Calculated properties

The Fᵢ–V_Si pair in c-silicon (charge -1, spin 1, about C3v symmetry, nucleus: Si with 4 Si at 2.35 to 2.36 Å, 3.89 Å from the atom with the most spin, mean of 3 alike) was studied in DD-PBE0 on HSE06 geometries (remark: the isotropic part lacks core polarization), where its isotropic part of the ²⁹Si hyperfine tensor equals -11.9 MHz and its anisotropic ²⁹Si hyperfine constant b (A∥ = a + 2b) equals -1.55 MHz.